Mo dopant at the fcc-Cu Σ27[1-10](115) STGB, one solute atom per 1.00 nm² by r2SCAN (remark: not checked against measurements) → ΔE_seg,FS from substitutional bulk Cu, minimum-energy site on either fracture surface, negative if bound -0.19 eV
bulk diffusion of H in W by PBEsol (remark: the same calculation in r2SCAN missed its lab check) → Q = E_f + Em (E_f = 0 if no defect must form) 0.21 eV
Mo3Al intermetallic [Pm-3n], Al-site La, rich limits set by the pure elements or spontaneous vacancies, ignoring other compounds by r2SCAN (remark: not checked against measurements) → solution energy of La under Mo-rich conditions, relative to bulk La 4.65 eV, solution energy of La under Al-rich conditions, relative to bulk La 5.68 eV
non-crystalline In–Ga–Zn oxide with [In]:[Ga]:[Zn] = 4:1:1, O atom (bonded to 3 In and 1 Ga; 3.95 Å from the defect) at interstitial H (charge -1; as a hydroxyl; nearest metals In at 2.6 Å, In at 2.6 Å, In at 2.7 Å, Ga at 3.1 Å and In at 3.1 Å) by LAK on r2SCAN geometries (remark: such values missed their lab check; a learned potential made the glass; metals trap two of the electrons, and in HSE06 such forms are almost never as stable as charge +1; includes a lasting rearrangement of the glass) → ¹⁷O quadrupole coupling constant (C_Q) -2.86 MHz
N atom adsorbed on Ir(111) at a N precoverage of 5.8 nm⁻², 1.03 nm² cell by r2SCAN+rVV10//rev-vdW-DF2 (remark: the same calculation in rev-vdW-DF2 missed its lab check on clean surfaces) → reaction energy of formation from gaseous NH3 and gaseous H2 1.50 eV, adsorption energy penalty vs. the clean surface (positive = weaker binding) 0.98 eV
rutile tin(IV) oxide, O-site F adjacent to Sn-site Zn, charge 0, spin 1/2, about Cs symmetry, nucleus: Sn with 6 O at 2.06 to 2.07 Å, 4.81 Å from the atom with the most spin, mean of 2 alike by HSE06 (remark: the isotropic part lacks core polarization) → smallest-magnitude principal value of the ¹¹⁹Sn hyperfine tensor 10.4 MHz, A(¹¹⁹Sn) principal value (middle in magnitude) 12.7 MHz, principal ¹¹⁹Sn hyperfine coupling constant of largest magnitude 12.8 MHz
gaseous Sn(iPr)(NMe2)2, name: bis(dimethylamido)(isopropyl)tin by binary-encounter-Bethe (BEB) theory on G0W0 levels//ωB97X-D3(BJ) (remark: not checked against measurements) → σ_ion (total, electron impact, 8 eV) 0.230 Å², σ_ion (total, electron impact, 10 eV) 1.26 Å², σ_ion (total, electron impact, 12 eV) 2.65 Å², σ_ion (total, electron impact, 15 eV) 5.89 Å², σ_ion (total, electron impact, 20 eV) 13.0 Å², σ_ion (total, electron impact, 30 eV) 23.0 Å²
m-zirconium(IV) oxide, Zr-site Pb, net spin 1 μB at charge -1 and 0 μB at charge -2 by DD-r2SCAN (remark: one charge is never the lowest (negative U); such values missed their lab check) → vertical photoluminescence energy for electron capture at charge -1 1.67 eV, Franck-Condon photoionization energy for electron release from charge -2 3.76 eV
non-crystalline InGaZnO4 formed by cooling at 3 kelvin per picosecond, O atom (bonded to 2 In, 1 Ga and 1 Zn; 2.74 Å from the defect) at an O vacancy holding one H (charge -1; as H on metal; the missing O was bonded to 1 In, 1 Ga and 1 Zn; nearest metals Ga at 1.6 Å, In at 1.9 Å, Zn at 1.9 Å, Ga at 3.2 Å and In at 3.5 Å) by HSE06 on r2SCAN geometries (remark: such values missed their lab check; a learned potential made the glass; metals trap two of the electrons, and in HSE06 such forms are almost never as stable as charge +1; includes a lasting rearrangement of the glass) → ¹⁷O quadrupole coupling constant (C_Q) 2.48 MHz
gaseous Si(OtBu)2, name: bis(tert-butoxo)silicon by G0W0@ωB97X-D3(BJ)//ωB97X-D3(BJ) → IE of occupied level 13, numbered from the top with degenerate levels merged 15.8 eV, IE of occupied level 14, numbered from the top with degenerate levels merged 16.2 eV, IE of occupied level 15, numbered from the top with degenerate levels merged 16.7 eV, IE of occupied level 16, numbered from the top with degenerate levels merged 18.7 eV, IE of occupied level 17, numbered from the top with degenerate levels merged 19.5 eV
2H-moly disulfide [P6_3/mmc], Mo-site Ta adjacent to a S-site vacancy, 2H polytype, at the measured lattice, charge -1, atom: Ta with 5 S at 2.41 to 2.43 Å and 2 Mo at 3.08 Å, part of the defect by r2SCAN (remark: the vacancy's electrons may be shared out unevenly) → net Bader charge on Ta in the ground state 1.59 e
beta-gallium sesquioxide [C2/m], Ga-site Be adjacent to Ga-site Mg, in its lowest form at each charge by HSE06 (remark: not checked against measurements) → P_min (q = 0), lowest principal value of the elastic dipole tensor Pij (P > 0 for expansion) -1.4 eV, P2 (q = 0), elastic dipole tensor eigenvalue with P1 ≤ P2 ≤ P3 (positive for expansion) 0.3 eV, P1 in the 0 charge state (elastic dipole principal values ordered P1 ≥ P2 ≥ P3, positive for dilatation of the crystal) 2.6 eV